DFT results

NbTiN<sub>2</sub> [No. 187] by PET-OMat-S (machine-learned potential) -> VRH shear modulus G 186.6 GPa, Hill-averaged Young's modulus 458.2 GPa, elastic stiffness c11 529.1 GPa, elastic stiffness c12 151.5 GPa, elastic stiffness c13 121.0 GPa, elastic stiffness c33 695.3 GPa